First-principles data

r2SCAN+rVV10 run on 180° domain wall on (10-10) in R3c LiNbO₃, 180° X wall, εxx = εyy = +3%, z ∥ polar axis finished: d_mean(Li) inside a domain = 2.194 Å, d_mean(Nb) inside a domain = 2.012 Å, Li mean bond length (domain wall) = 2.220 Å, Nb mean bond length (domain wall) = 2.002 Å, mean bond length of Li at the moving wall's transition state = 2.203 Å, mean bond length of Nb at the moving wall's transition state = 1.998 Å